DFT results

We ran RPBE on r²SCAN geometries on Te substituting for Mo at the unstable stacking fault for 1/2[111̄] slip on (112) in Mo (space group Im3̄m) (remark: not checked against measurements) and found that its segregation energy at the site closest to the fault plane (negative = bound) is -1.137 eV.
When an O atom (bonded to 1 In, 1 Ga and 1 Zn at 1.84 to 2.14 Å) in amorphous In-Ga-Zn-O (In:Ga:Zn = 5:1:6) (pristine structure from quench run 4) is calculated with LAK on r²SCAN geometries (remark: such values missed their lab check; a learned potential made the glass), the oxygen-17 quadrupolar coupling C_Q is -4.65 MHz.
When interstitial Si in CoSi2 (space group Fm-3m) (in an open site, not as a dumbbell, lowest such form found) is calculated with r²SCAN + dilute-defect thermodynamics (remark: not checked against measurements), the apparent activation energy of defect formation at 300 °C in the perfectly stoichiometric compound is 2.38 eV, the E_f^eff (300 °C, 0.2 at.% excess Co) is 2.69 eV and the E_f^eff (300 °C, 0.2 at.% excess Si) is 2.19 eV.
When the gas-phase reaction BMe2(OSiH3) → BMe2 + OSiH3 is calculated with ωB97M-V//PBE0-D3(BJ) (remark: not checked against measurements), the bond dissociation enthalpy (BDE) at 298 K is 626.5 kJ/mol, the ΔGr at 298 K and 1 bar is 576 kJ/mol, the ΔGr at 500 K and 1 bar is 540 kJ/mol and the ΔGr at 700 K and 1 bar is 504 kJ/mol.
When Bi on Si's site in β-Si3N4 (space group P63/m) (net spin 1 μB at charge -2 and 0 μB at charge -3) is calculated with HISS (remark: it has rearranged away from the named sites; such values missed their lab check), the optical ionization energy (vertical) for electron detrapping from charge -3 is 2.36 eV and the vertical emission energy for radiative hole capture at charge state -3 is 4.26 eV.
When N_O in a-InGaZnO₄ (on the O site with neighbors In (2.06 Å), Zn (2.16 Å), In (2.21 Å) and In (2.24 Å) in the pristine host) is calculated with HISS (remark: a learned potential made the glass; not checked against measurements, and a related check on crystals missed; a single hole may be bound too weakly; one site in one model; includes a lasting rearrangement of the glass), the E_CBM - E(−/0) is 1.32 eV and the E(−/0) - E_VBM is 2.14 eV.
When the gas-phase dissociative ionization e⁻ + GeMe3(CH2Ph) → GeMe2(CH2Ph)⁺ + CH3 + 2 e⁻ is calculated with ωB97M-V//ωB97X-D3(BJ) (remark: not checked against measurements), the thermochemical threshold at 0 K is 9.37 eV.
When thermal ALD of NiSi on Ni/Si-terminated NiSi(111) from NiCl2, then SiCl4, then H2 (doses: 10 Pa for 2 s then 100 Pa for 10 s then 100 Pa for 10 s, with 5 s purges) is calculated with a mean-field microkinetic model on rev-vdW-DF2 (worse than guessing on published processes) (remark: this model missed its lab check; growth from the precursor alone may be false; unlimited, CVD-like growth from an endless supply of gas, off the film's composition, with solid NiCl2 favoured), the net growth per cycle (GPC) of Ni at 300 °C is 8.1 atoms/nm² and the net growth per cycle (GPC) of Si at 300 °C is 0.00 atoms/nm².
When MoSe₂ (2H polytype, P63/mmc) containing 6.7×10²⁰ Ta atoms per cm³ on 4.17% of its Mo lattice sites (layered bulk, neutral dopants in a periodic supercell, undoped r2SCAN+rVV10 lattice parameters, without SOC) is calculated with LAK on r²SCAN+rVV10 geometries (remark: the same calculation in HSE06 missed its lab check; the sampled k-points may miss some valleys), the optical m* for p-type carriers is 1.07 m_e and the unscreened Drude plasma energy is 0.930 eV.
We ran HSE06 ΔSCF on r²SCAN+rVV10 geometries on a surface O atom (bonded to 2 H; accepting an H bond from O, donating an H bond to O; 0.4 Å above the adsorbate-free surface's top heavy atom) beside reacted H2O2 (split into O (on Si), OH (on Si) and H2O (with OH from the slab, with no bond to the surface)) on OH/H-terminated Si₀.₅Ge₀.₅(100) (OH on Si and H on Ge of each dimer, alternating sides along the row) (adsorption density 0.82 nm⁻²) (remark: one random arrangement of the alloy; other products may be lower) and found that its oxygen 1s ionisation energy referred to the adsorbate-free surface's vacuum level after calibration against a single measured line is 537.58 eV.
We ran HSE06 hybrid DFT on a vacancy–hydrogen defect pair (Vac_La–Hᵢ) in hexagonal La₂O₃ (global-minimum configuration found for each charge state) (remark: the pair may not be bound; an unsure charge correction; not checked against measurements) and found that its dε(-2/-4)/dP, referenced to the VBM is 38 meV/GPa and its d(EC − ET)/dp, -2/-4 level is -33 meV/GPa.
When a substrate-free Hf₀.₅Zr₀.₅O₂ film 6 cation layers thick, cut parallel to the (110) plane of the tetragonal P42/nmc crystal (Miller indices referred to a 3.6 × 3.6 × 5.2 Å cell, alternating Hf and Zr planes, 2 NH₃ adsorbed per 26 Å² cell on each surface) is calculated with r²SCAN+rVV10 (remark: not checked against measurements; it may have no barrier to the lower form; sensitive to the arrangement of H; only metastable; the k-mesh can miss a band edge), the electron affinity from the bulk CBM, averaged over both surfaces is 0.76 eV.
When a freestanding (110) thin film (t = 1.9 nm) of RuAl (space group Pm3̄m) (9 layers of atoms, upper face decorated with ordered nitrogen adatoms at an areal density of 7.9 nm⁻²) is calculated with r2SCAN meta-GGA (remark: not checked against measurements; for the clean film: magnetic here, unlike the bulk, perhaps spuriously), the E_ads per N atom (vs. ½ N₂, negative = exothermic, ZPE excluded) is -0.16 eV.
When the fourth transition state in the aqueous cleavage of the Si-F bond of SiF3-F by NH3 (3 further explicit waters, etchant at 1 mol/L, associative path; at this point: Si-F breaks and 3 H transfers) is calculated with B3LYP-D4/C-PCM, the Si(central)–F(leaving) bond length is 2.388 Å and the magnitude of the imaginary wavenumber is 88 cm^-1.
When HfCl4 adsorbed on a full inhibitor layer of trimethoxy(propyl)silane (bound by Si(nPr)(OMe)3 + H* → SiC5H13O2* + CH4O; 1.6 per nm²), less one molecule per cell, on amorphous Ta2O5 with 4.7 OH per nm² (1.27 nm² cell) is calculated with HSE06-D3(BJ)//r²SCAN+rVV10 (remark: not checked against measurements; one patch of a glass that a learned potential made; the slab has a lower form), the energy change on adsorption of the intact molecule (negative if bound) is -1.94 eV.
We ran DFT-LDA on lutetium-doped wurtzite GaN (8.33% of cation sites) ((0001) film, -1% biaxial strain, one Ga₄₄Lu₄N₄₈ SQS) (remark: the same calculation in r2SCAN+rVV10 missed its lab check) and found that its ε∞ (E ⊥ c) is 5.76 and its ε∞,∥ is 6.00.
We ran PBEsol ΔSCF on r²SCAN+rVV10 geometries on a C atom (in C2H5S; bonded to 3 H and C) of reacted EtSH (split into C2H5S (on Zn) and H (on O)) on hydroxylated wurtzite ZnO(0001) (5.6 bridging OH/nm²) (adsorption density 0.92 nm⁻²) (remark: not checked against measurements; the slab has an unscreened polarization field; other products may be lower) and found that its C 1s core-level shift vs. C bonded to 3 H and C in gaseous EtSH is -2.42 eV.
When gaseous Rh(O2CH)2⁻ (singlet, anion of: bis(formato)rhodium) is calculated with ωB97X-D3(BJ), the rhodium–oxygen distance (centre to ligand) is 2.179 Å, the θ_min(O–Rh–O) is 61 deg and the largest O–Rh–O bond angle is 180 deg.
We ran HSE06 hybrid DFT on an adatom of Pd on free-standing monolayer 2H-WSe2 (remark: such sites, shapes and spins missed their lab check) and found that its total magnetic moment (spin only) in charge state +1 is 1 μB, its shortest Pd–Se interatomic distance at charge +1 is 2.50 Å, its out-of-plane height of Pd above the monolayer's outer atomic plane in the +1 charge state is 1.67 Å, its Bader charge on Pd (q = +1) is 0.28 e, its total magnetic moment (spin only) in charge state 0 is 0.0 μB and its shortest Pd–Se interatomic distance at charge 0 is 2.45 Å.
When the gas-phase reaction TaEt5 + H2S → TaEt4(SH) + C2H6 is calculated with ωB97M-V//PBE0-D3(BJ) (remark: not checked against measurements; the barrier from the reactants' complex may be much higher), the one-step enthalpic barrier at 298 K, measured from the isolated reactants is 25.2 kJ/mol, the one-step free-energy barrier at T = 298 K and p = 1 bar, measured from the isolated reactants is 77 kJ/mol, the one-step free-energy barrier at T = 500 K and p = 1 bar, measured from the isolated reactants is 112 kJ/mol and the one-step free-energy barrier at T = 700 K and p = 1 bar, measured from the isolated reactants is 147 kJ/mol.
When the reaction Si-C + H2 → Si-H + H-C of one molecule with one Si-C bond in organosilicate glass (SiCOH) with CH2 as a quarter of its bridges (modelled as Si32C16O48H32) (at one 1.87 Å bond picked for a low product, with the attacked Si bonded to 2 O and 2 C, and the leaving C to 2 H and 2 Si at angles of 107°, 111° and 116° to the bond) is calculated with rev-vdW-DF2 on r²SCAN+rVV10 geometries (remark: not checked against measurements; the glass is a bond-switching model), the relative energy ΔE of the reactant complex (free gas + empty glass = 0) is -0.15 eV.
We ran r²SCAN+rVV10//rev-vdW-DF2 on the reaction Ni(tmeda)Cl2* + SiCl3* → Ni(tmeda)Cl* + SiCl4* on Ni-terminated δ-Ni2Si(100) (axes b < a < c) (tmeda: tetramethylethylenediamine) (remark: this method puts whole depositions too far uphill) and found that its ΔrE for separately adsorbed species is -0.26 eV.
When a Cl atom (bonded to 3 W of the surface; one of 2 alike) of reacted Cl2 (split into 2 × Cl (on W)) on bare (110)-oriented tungsten surface (adsorption density 0.88 nm⁻²) is calculated with r²SCAN ΔSCF on r²SCAN+rVV10 geometries (remark: not checked against measurements; other products may be lower), the change in Cl 2p3/2 binding energy from that of Cl bonded to Cl in Cl₂ vapour, after adding the surface's pre-adsorption work function is -3.38 eV, the initial-state contribution to the Cl 2p3/2 core-level shift relative to Cl bonded to Cl in gas-phase Cl₂ (work function of the adsorbate-free surface added) is 0.37 eV and the final-state relaxation contribution to the Cl 2p3/2 chemical shift referenced to Cl bonded to Cl in the free Cl₂ molecule with the pre-adsorption surface work function added is -3.75 eV.
When interstitial H in amorphous Ga-Zn-O with an Ga/Zn atomic ratio of 5/1 (174-atom cell, configuration 1) is calculated with HSE06 (relaxed in HSE06) + transition-state theory with r²SCAN prefactors (remark: a learned potential made the glass; the activation energy is too high, to judge by measurements), the trap-limited defect diffusivity at 100 °C as log10(D in cm²/s), EF at the CBM, trapping in charge state -1 is -19.9, the trap-limited defect diffusivity at 200 °C as log10(D in cm²/s), EF at the CBM, trapping in charge state -1 is -16.1, the trap-limited defect diffusivity at 300 °C as log10(D in cm²/s), EF at the CBM, trapping in charge state -1 is -13.5 and the trap-limited defect diffusivity at 400 °C as log10(D in cm²/s), EF at the CBM, trapping in charge state -1 is -11.7.